Calculated properties

- GaN:Te (P6_3mc, N_Te = 6.1×10²⁰ cm⁻³, substitutional on 1.39% of the N sublattice), periodic array of neutral dopants, at the undoped r2SCAN lattice, no spin-orbit coupling: r²SCAN (remark: not checked against measurements) EF − E_CBM 0.954 eV
- wurtzite GaN with zirconium substituted on 18.8% of cation sites and a compensating cation-vacancy concentration of 6.25% of cation sites, stress-free, one quasi-random Ga36Zr9N48 cell, uniform polarization reversal through the layered hexagonal structure: HSE06 on r2SCAN+rVV10 geometries (remark: includes an atom's hop to another site) calculated bandgap energy (at the transition state) 2.6 eV
- a 2-atom Co cluster on bare Si(100), with buckled dimers (p(2×2)), lowest form found, unreacted with the surface: HSE06+D3(BJ)//r2SCAN+rVV10 (remark: the same calculation in r2SCAN+rVV10 missed its lab check; an atom lies within the surface; the program warned about an electronic state) average adatom–adatom binding energy per atom of the cluster, isolated-adatom reference (positive = attractive) 0.71 eV, adatom detachment energy (one atom, final state an isolated adatom) 1.43 eV, Eb/n relative to isolated gas-phase atoms (positive = bound) 2.78 eV
- aqueous conversion of [Pt(C3H2O4)(H2O)2] (square planar, singlet, ligand bound by 2 carboxyl O) to [Pt(C3H3O4)(OH)(H2O)2] (square planar, singlet, ligand bound by 1 carboxyl O, protonated at carboxyl O), balanced by liquid water; ligand, in any protonation state: malonate: ωB97M-V/SMD//B3LYP-D4 with no outer waters (remark: not checked against measurements; a structure keeps a stray imaginary mode) standard Gibbs free energy change at 25 °C 32.4 kJ/mol
- hexafluoroacetylacetone (enol) adsorbed on bare Ru(0001), coverage 0.99 per nm², intact: r2SCAN+rVV10 (remark: this method missed its lab check) adsorption energy E_ads (negative = exothermic) -2.81 eV
- amorphous In-Zn-O with In:Zn = 1:3, Zn atom (with a share of the trapped electrons; neighbours O at 1.94, 2.06 and 2.33 Å; nearest metal Zn at 2.44 Å; 2.71 Å from the defect) at interstitial H (charge -1; as a hydroxyl; nearest metals Zn at 2.2 Å, Zn at 2.4 Å, Zn at 2.4 Å, In at 2.6 Å and Zn at 2.7 Å): HSE06 on r2SCAN geometries (remark: such values missed their lab check; a learned potential made the glass; it may ionize in a larger cell; metals trap two of the electrons, and in HSE06 such forms are almost never as stable as charge +1; includes a lasting rearrangement of the glass) nuclear quadrupole coupling constant C_Q of ⁶⁷Zn -26.0 MHz, ηQ 0.79
- monoclinic (P21/c) ZrO2 with Co on 9.38% of the cation sites and compensating vacancies on 4.69% of the O sites, stress-free, one quasi-random Zr29Co3O61 cell: LDA (remark: not checked against measurements) energy above the polar orthorhombic phase (Pca2_1) -34.5 meV per formula unit
- La on Ru's site in a stack of amorphous HfO2 between Ru(0001) electrodes, 1.0 Å from the electrode's outer plane at interface 1, at a site bonded to 1 Hf + 9 Ru, 10.5×10¹³ per cm²: r²SCAN (remark: one site in one model; the defect moves or rebonds away from this site; not checked against measurements) formation energy at the electrode Fermi level, referenced to dhcp La and hcp Ru -0.10 eV